| Crystal | Case | Theory | Remark | Lower estimate of log10 of the relative uptake rate, Ru(0001) vs. SiO₂, at T = 250 °C | Lower estimate of log10 of the relative uptake rate, Ru(0001) vs. SiO₂, at T = 350 °C | Maximum log10 ratio of uptake rates, Ru(0001) over SiO₂, at 250 °C (upper bound) | Maximum log10 ratio of uptake rates, Ru(0001) over SiO₂, at 350 °C (upper bound) |
|---|---|---|---|---|---|---|---|
| bare Ru(0001) surface relative to amorphous SiO₂ with 4.1 OH nm⁻² | initial uptake of tricarbonyl(trimethylenemethane)ruthenium after the inhibitor 1,3-dimethylimidazol-2-ylidene (100 Pa; a layer with a one-molecule gap in each cell wherever it stays, which leaves SiO2 with none), precursor at 10 Pa | transition-state theory on optB88-vdW//r2SCAN+rVV10 (no better than guessing on published processes) | r2SCAN+rVV10 missed its lab check on sticking probabilities; first steps on ideal surfaces, not a film's selectivity; one patch of a glass that a learned potential made; the limits are for a further step that takes 1 s or no time; the reference surface relaxed to a lower form; the slab has a lower form; this approach missed its lab check on selectivity; uptake on Ru(0001) is rough; uptake on SiO2 may be too high | -2.5 | -2.0 | -0.2 | 1.9 |